DFT results

Crystal & Space group & Theory & States at the Fermi level [per eV per atom] \\
\hline
Ni$_2$ScGe & Cmcm & r2SCAN & 0.43 \\